Crystal & Case & Theory & Result \\
\hline
second intermediate in the aqueous cleavage of the Si-O bond of Si(OH)2F-OH by acid hydrolysis with H3O⁺ & 3 further explicit waters, etchant at 1 mol/L, associative path; at this point: adduct & ωB97M-V/SMD//B3LYP-D4 & Si-O Wiberg bond order (bond to the leaving group) 0.57; intrinsic atomic orbital charge on the central Si 1.96 e; intrinsic atomic orbital charge on the leaving O -0.74 e \\
intermediate in the aqueous cleavage of the Si-O bond of Si(C2H5)(CH3)2-OSiH3 (a cluster model of a silylated oxide or low-k film) by HF2⁻ & 3 further explicit waters, etchant at 1 mol/L, associative path; at this point: adduct & ωB97M-V/SMD//B3LYP-D4 & Si-O Wiberg bond order (bond to the leaving group) 0.45; intrinsic atomic orbital charge on the central Si 1.52 e; intrinsic atomic orbital charge on the leaving O -0.97 e; Si-F Wiberg bond order (new bond) 0.30 \\
the first transition state in the aqueous cleavage of the Si-O bond of Si(CF3)(OH)2-OSiH3 (a cluster model of a low-k film or a silane's monolayer) by H3PO4 & 3 further explicit waters, etchant at 1 mol/L, associative path; at this point: Si-O forms & ωB97M-V/SMD//B3LYP-D4 & Si-O Wiberg bond order (bond to the leaving group) 0.71; intrinsic atomic orbital charge on the central Si 1.75 e; intrinsic atomic orbital charge on the leaving O -1.01 e; Si-O Wiberg bond order (forming bond) 0.20 \\
the second transition state in the aqueous cleavage of the Si-O bond of SiH(GeH3)2-OH (a cluster model of SiGe) by OH⁻ & 3 further explicit waters, etchant at 1 mol/L, associative path; at this point: Si-O breaks and H transfer & ωB97M-V/SMD//B3LYP-D4 & Si-O Wiberg bond order (bond to the leaving group) 0.12; intrinsic atomic orbital charge on the central Si 0.79 e; intrinsic atomic orbital charge on the leaving O -0.92 e \\
first intermediate in the aqueous cleavage of the Si-O bond of Si(OH)2F-OH by water & 3 further explicit waters, in pure water, associative path; at this point: adduct & ωB97M-V/SMD//B3LYP-D4 & Si-O Wiberg bond order (bond to the leaving group) 0.68; intrinsic atomic orbital charge on the central Si 1.93 e; intrinsic atomic orbital charge on the leaving O -0.89 e \\
the first transition state in the aqueous cleavage of the Si-O bond of Si(OH)3-OC(O)CH3 (a cluster model of deposited SiO2) by H3PO4 & 3 further explicit waters, etchant at 1 mol/L, associative path; at this point: Si-O forms & ωB97M-V/SMD//B3LYP-D4 & Si-O Wiberg bond order (bond to the leaving group) 0.55; intrinsic atomic orbital charge on the central Si 1.90 e; intrinsic atomic orbital charge on the leaving O -0.67 e; Si-O Wiberg bond order (forming bond) 0.24 \\
first transition state in the aqueous cleavage of the Si-O bond of Si(OH)F2-OH by HF with HCl & 3 further explicit waters, etchant at 1 mol/L, its parts already together, associative path; at this point: Si-F forms and H transfer & ωB97M-V/SMD//B3LYP-D4 & Si-O Wiberg bond order (bond to the leaving group) 0.73; intrinsic atomic orbital charge on the central Si 2.04 e; intrinsic atomic orbital charge on the leaving O -0.87 e; Si-F Wiberg bond order (forming bond) 0.18 \\
third intermediate in the aqueous cleavage of the Si-O bond of SiF3-OAl(OH)2(H2O) (a cluster model of a silicate of Al) by water (helped by H3PO4) & 3 further explicit waters, etchant at 1 mol/L, associative path; at this point: adduct & ωB97M-V/SMD//B3LYP-D4 & Si-O Wiberg bond order (bond to the leaving group) 0.45; intrinsic atomic orbital charge on the central Si 1.94 e; intrinsic atomic orbital charge on the leaving O -0.86 e \\
first intermediate in the aqueous cleavage of the Si-O bond of Si(OH)3-OSO2OH (a cluster model of SiO2 in sulfuric acid) by HO2⁻ (keeping its O-O bond) & 3 further explicit waters, etchant at 1 mol/L, associative path; at this point: adduct & ωB97M-V/SMD//B3LYP-D4 & Si-O Wiberg bond order (bond to the leaving group) 0.55; intrinsic atomic orbital charge on the central Si 1.87 e; intrinsic atomic orbital charge on the leaving O -0.96 e \\
second intermediate in the aqueous cleavage of the Si-O bond of Si(OH)F2-OH by HF2⁻ & 3 further explicit waters, etchant at 1 mol/L, associative path; at this point: adduct & ωB97M-V/SMD//B3LYP-D4 & Si-O Wiberg bond order (bond to the leaving group) 0.79; intrinsic atomic orbital charge on the leaving O -0.95 e \\
first transition state in the aqueous cleavage of the Si-O bond of Si(CH3)2(OH)-OSi(OH)3 (a cluster model of a low-k organosilicate) by HF2⁻ with NH4⁺ & 3 further explicit waters, etchant at 1 mol/L, its parts already together, associative path; at this point: Si-F forms & ωB97M-V/SMD//B3LYP-D4 & Si-O Wiberg bond order (bond to the leaving group) 0.72; intrinsic atomic orbital charge on the central Si 1.69 e; intrinsic atomic orbital charge on the leaving O -1.00 e; Si-F Wiberg bond order (forming bond) 0.19 \\
second transition state in the aqueous cleavage of the Si-O bond of Si(OH)F2-OSi(OH)3 (a cluster model of SiO2) by HF with HCl & 3 further explicit waters, etchant at 1 mol/L, its parts already together, associative path; at this point: H transfer & ωB97M-V/SMD//B3LYP-D4 & Si-O Wiberg bond order (bond to the leaving group) 0.44; intrinsic atomic orbital charge on the central Si 2.04 e; intrinsic atomic orbital charge on the leaving O -0.90 e \\
first transition state in the aqueous cleavage of the Si-O bond of Si(OH)3-OSO2OH (a cluster model of SiO2 in sulfuric acid) by water (helped by NH3) & 3 further explicit waters, etchant at 1 mol/L, associative path; at this point: Si-O forms & ωB97M-V/SMD//B3LYP-D4 & Si-O Wiberg bond order (bond to the leaving group) 0.58; intrinsic atomic orbital charge on the central Si 1.90 e; intrinsic atomic orbital charge on the leaving O -0.95 e; Si-O Wiberg bond order (forming bond) 0.19 \\
second intermediate in the aqueous cleavage of the Si-O bond of SiF$_3$-OSi(OH)$_3$ (a cluster model of SiO$_2$) by water & 2 further explicit waters, in pure water, associative path; at this point: adduct & ωB97M-V/SMD//B3LYP-D4 & Si-O Wiberg bond order (bond to the leaving group) 0.66; intrinsic atomic orbital charge on the central Si 2.02 e; intrinsic atomic orbital charge on the leaving O -1.03 e \\
first intermediate in the aqueous cleavage of the Si-O bond of SiF$_3$-OSiH$_3$ (a cluster model of SiO$_2$) by water & 1 further explicit water, in pure water, associative path; at this point: adduct & ωB97M-V/SMD//B3LYP-D4 & Si-O Wiberg bond order (bond to the leaving group) 0.71; intrinsic atomic orbital charge on the central Si 2.04 e; intrinsic atomic orbital charge on the leaving O -1.03 e \\
transition state 1 in the aqueous-phase Si–O scission of the SiO$_2$ model cluster Si(OH)$_3$-OSi(OH)$_3$ by HF & 2 further explicit waters, etchant at 1 mol/L, associative path; at this point: Si-F forms and H transfer & ωB97M-V/SMD//B3LYP-D4 & Si-O Wiberg bond order (bond to the leaving group) 0.66; intrinsic atomic orbital charge on the central Si 1.92 e; intrinsic atomic orbital charge on the leaving O -1.03 e; Si-F Wiberg bond order (forming bond) 0.24 \\
initial intermediate in aqueous-phase Si–O bond breaking by HF$_2$⁻ in the SiF$_3$–OSiH$_3$ cluster model of SiO$_2$ & 4 further explicit waters, etchant at 1 mol/L, associative path; at this point: adduct & ωB97M-V/SMD//B3LYP-D4 & Si-O Wiberg bond order (bond to the leaving group) 0.70; intrinsic atomic orbital charge on the central Si 2.05 e; intrinsic atomic orbital charge on the leaving O -1.03 e \\